DFT results

## Zn4SeS3 in P-43m, interstitial Ta, an ordered alloy
r²SCAN results
remark: the spin is unsure; a lower state may be missing
number of unpaired electrons in the +5 charge state: 0.0
number of unpaired electrons in the +3 charge state: 2
number of unpaired electrons in the +2 charge state: 3
number of unpaired electrons in the +1 charge state: 2
number of unpaired electrons in the -1 charge state: 0.0
Ta site-projected magnetic moment inside the PAW augmentation sphere, defect charge +3: 1.21 μB

## GaN(10$\bar{1}$0) with every surface Ga capped by one NH$_{2}$ and every surface N by one H, reaction N-GaMe2* + N2H4 → N-GaMe(NHNH2)* + CH4 (co-reactant's ligand exchange; following N-H* + GaMe3 → N-GaMe2* + CH4; the grafted Ga is bonded to one N and one NH2 of the surface), periodic cell with a 0.99 nm² cross section
r2SCAN+rVV10 results
outward dipole moment change Δμ per cell after the reaction step, relative to the surface before it, excluding any gas-phase product: 0.00 e Å